baddeleyite (ZrO2), missing O atom complexed with Si incorporated on the Zr sublattice, charge -1, spin 1/2, on the O site with 3 Zr at a mean 2.09 Å, about C1 symmetry, nucleus: O with 1 Si at 1.69 Å and 2 Zr at 2.10 to 2.22 Å, 1.69 Å from the atom with the most spin
functional: r²SCAN on HSE06 geometries
remark: in a test radical the isotropic part was over 25% off the all-electron value
isotropic ¹⁷O hyperfine constant A_iso: -30.3 MHz
¹⁷O dipolar hyperfine coupling T (A∥ = a_iso + 2T): -6.01 MHz

Si2N2O (Cmc21), B on Si's site next to N on O's site, charge 0, spin 1, about C1 symmetry, nucleus: O with 2 Si at 1.62 to 1.63 Å, 4.86 Å from the atom with the most spin
functional: HSE06
isotropic ¹⁷O hyperfine constant A_iso: -1.87 MHz
¹⁷O dipolar hyperfine coupling T (A∥ = a_iso + 2T): -0.38 MHz
e²qQ/h for ¹⁷O: -5.41 MHz
EFG asymmetry parameter η: 0.05
spin density integrated over the atom's Voronoi cell: 0.004 electrons
atomic p spin population ρ_p (PAW sphere): 0.003 electrons

monoclinic HfO2 (P21/c, no. 14), interstitial Cu complexed with Sn incorporated on the Hf sublattice, charge +2, spin 1/2, about C1 symmetry, nucleus: O with 1 Cu at 1.91 Å and 3 Hf at 2.15 to 2.21 Å, 1.91 Å from the atom with the most spin
functional: HSE06
isotropic ¹⁷O hyperfine constant A_iso: -39.5 MHz
¹⁷O dipolar hyperfine coupling T (A∥ = a_iso + 2T): -16.3 MHz
e²qQ/h for ¹⁷O: -3.24 MHz
EFG asymmetry parameter η: 0.88
spin density integrated over the atom's Voronoi cell: 0.090 electrons
spin-up minus spin-down s occupation in the atom's PAW sphere: 0.005 electrons

β-Ga2O3 (C2/m), Rh on Ga's site, charge +2, spin 1, on the Ga site with 6 O at a mean 2.00 Å, about Cs symmetry, nucleus: O with 3 Ga at 1.93 to 2.18 Å and 1 Rh at 1.94 Å, 1.94 Å from the atom with the most spin
functional: DD-PBE0 on HSE06 geometries
isotropic ¹⁷O hyperfine constant A_iso: -2.27 MHz
¹⁷O dipolar hyperfine coupling T (A∥ = a_iso + 2T): 3.82 MHz
e²qQ/h for ¹⁷O: -4.51 MHz
spin density integrated over the atom's Voronoi cell: 0.061 electrons

α-Al2O3, Na incorporated on the Al sublattice, charge 0, spin 1, about C1 symmetry, nucleus: O with 4 Al at 1.87 to 2.04 Å, 2.17 Å from the atom with the most spin
functional: HSE06
isotropic ¹⁷O hyperfine constant A_iso: -27.4 MHz
¹⁷O dipolar hyperfine coupling T (A∥ = a_iso + 2T): -25.3 MHz
e²qQ/h for ¹⁷O: -5.40 MHz
EFG asymmetry parameter η: 0.69
spin density integrated over the atom's Voronoi cell: 0.301 electrons
spin-up minus spin-down s occupation in the atom's PAW sphere: 0.009 electrons

hexagonal La2O3 (P-3m1), vanadium (V, which isn't a vacancy) on La's site, charge 0, spin 1, about C3v symmetry, nucleus: O with 1 V at 1.91 Å and 3 La at 2.51 to 2.57 Å, 1.91 Å from the atom with the most spin, mean of 3 alike
functional: r²SCAN on HSE06 geometries
remark: in a test radical the isotropic part was over 25% off the all-electron value
isotropic ¹⁷O hyperfine constant A_iso: 1.30 MHz
¹⁷O dipolar hyperfine coupling T (A∥ = a_iso + 2T): -3.52 MHz

B1 MgO, interstitial H complexed with Ti incorporated on the Mg sublattice, charge 0, spin 1/2, about Cs symmetry, nucleus: O with 6 Mg at 2.03 to 2.19 Å and 1 H at 2.04 Å, 3.65 Å from the atom with the most spin
functional: PBEsol on HSE06 geometries
isotropic ¹⁷O hyperfine constant A_iso: 4.74 MHz
¹⁷O dipolar hyperfine coupling T (A∥ = a_iso + 2T): 0.71 MHz
e²qQ/h for ¹⁷O: 0.76 MHz
spin density integrated over the atom's Voronoi cell: -0.006 electrons

hexagonal GeO2, interstitial H complexed with interstitial H, charge +1, spin 1/2, about C1 symmetry, nucleus: O with 1 H at 0.98 Å and 2 Ge at 1.80 to 2.19 Å, 2.19 Å from the atom with the most spin
functional: HSE06
remark: this charge is never the stable one
isotropic ¹⁷O hyperfine constant A_iso: -219 MHz
¹⁷O dipolar hyperfine coupling T (A∥ = a_iso + 2T): -16.8 MHz
e²qQ/h for ¹⁷O: 7.32 MHz
EFG asymmetry parameter η: 0.72
spin density integrated over the atom's Voronoi cell: 0.123 electrons
spin-up minus spin-down s occupation in the atom's PAW sphere: 0.024 electrons

B4 ZnO, Mg incorporated on the Zn sublattice complexed with Cu incorporated on the Zn sublattice, charge 0, spin 1/2, about C1 symmetry, nucleus: O with 1 Mg at 1.95 Å, 1 Cu at 1.97 Å and 2 Zn at 1.97 to 1.98 Å, 1.97 Å from the atom with the most spin
functional: DD-PBE0 on HSE06 geometries
isotropic ¹⁷O hyperfine constant A_iso: -11.7 MHz
¹⁷O dipolar hyperfine coupling T (A∥ = a_iso + 2T): -7.85 MHz
e²qQ/h for ¹⁷O: 2.41 MHz
spin density integrated over the atom's Voronoi cell: 0.041 electrons

ordered Hf0.5Zr0.5O2 (Pc, no. 7), Ti incorporated on the Hf sublattice complexed with Sc incorporated on the Hf sublattice, polar orthorhombic phase, Hf and Zr in alternate (001) planes, charge 0, spin 1/2, about C1 symmetry, nucleus: O with 1 Hf at 2.02 Å, 1 Zr at 2.13 Å and 1 Sc at 2.16 Å, 2.71 Å from the atom with the most spin
functional: PBEsol on HSE06 geometries
remark: a lower, rearranged state exists
isotropic ¹⁷O hyperfine constant A_iso: -5.51 MHz
¹⁷O dipolar hyperfine coupling T (A∥ = a_iso + 2T): -11.7 MHz
spin density integrated over the atom's Voronoi cell: 0.074 electrons

rutile TiO2 (P42/mnm, no. 136), Tc incorporated on the Ti sublattice, charge +1, spin 1, about C2 symmetry, nucleus: O with 1 Tc at 1.85 Å and 2 Ti at 2.08 Å, 1.85 Å from the atom with the most spin
functional: PBEsol on HSE06 geometries
isotropic ¹⁷O hyperfine constant A_iso: 1.25 MHz
¹⁷O dipolar hyperfine coupling T (A∥ = a_iso + 2T): -6.37 MHz
e²qQ/h for ¹⁷O: 1.92 MHz
spin density integrated over the atom's Voronoi cell: 0.070 electrons

cubic Y2O3, Zr incorporated on the Y sublattice complexed with Hf incorporated on the Y sublattice, charge +1, spin 1/2, on the Y site with 6 O at a mean 2.28 Å and the Y site with 6 O at a mean 2.28 Å, about C1 symmetry, nucleus: O with 4 Y at 2.23 to 2.30 Å, 4.45 Å from the atom with the most spin
functional: r²SCAN on HSE06 geometries
remark: in a test radical the isotropic part was over 25% off the all-electron value
isotropic ¹⁷O hyperfine constant A_iso: -13.1 MHz
¹⁷O dipolar hyperfine coupling T (A∥ = a_iso + 2T): -3.51 MHz

cassiterite (SnO2), Mn incorporated on the Sn sublattice, charge 0, spin 3/2, about D2h symmetry, nucleus: O with 1 Mn at 1.96 Å and 2 Sn at 2.09 Å, 1.96 Å from the atom with the most spin, mean of 2 alike
functional: r²SCAN on HSE06 geometries
remark: in a test radical the isotropic part was over 25% off the all-electron value
isotropic ¹⁷O hyperfine constant A_iso: 0.22 MHz
¹⁷O dipolar hyperfine coupling T (A∥ = a_iso + 2T): 2.48 MHz

α-quartz SiO2 (P3221, no. 154), Zr incorporated on the Si sublattice complexed with Hf incorporated on the Si sublattice, charge -1, spin 1/2, about C1 symmetry, nucleus: O with 1 Hf at 1.92 Å and 1 Zr at 1.98 Å, 1.98 Å from the atom with the most spin
functional: PBEsol on HSE06 geometries
remark: a lower, rearranged state exists
isotropic ¹⁷O hyperfine constant A_iso: -3.82 MHz
¹⁷O dipolar hyperfine coupling T (A∥ = a_iso + 2T): -8.88 MHz
spin density integrated over the atom's Voronoi cell: 0.079 electrons

HfSiO4 (I41/amd), Cu on Hf's site, charge +1, spin 2, about C1 symmetry, nucleus: O with 1 Si at 1.67 Å and 1 Hf at 2.15 Å, 2.94 Å from the atom with the most spin
functional: PBEsol on HSE06 geometries
remark: a lower, rearranged state exists
isotropic ¹⁷O hyperfine constant A_iso: -6.02 MHz
¹⁷O dipolar hyperfine coupling T (A∥ = a_iso + 2T): -18.8 MHz
e²qQ/h for ¹⁷O: -6.83 MHz
spin density integrated over the atom's Voronoi cell: 0.540 electrons

bixbyite In2O3 (Ia-3), Zr on In's site next to interstitial O, charge 0, spin 1/2, on the In site with 6 O at a mean 2.19 Å, about C1 symmetry, nucleus: O with 3 In at 2.11 to 2.23 Å and 1 Zr at 2.18 Å, 2.49 Å from the atom with the most spin
functional: PBEsol on HSE06 geometries
remark: this charge is never the stable one
isotropic ¹⁷O hyperfine constant A_iso: -7.35 MHz
¹⁷O dipolar hyperfine coupling T (A∥ = a_iso + 2T): -5.61 MHz
spin density integrated over the atom's Voronoi cell: 0.032 electrons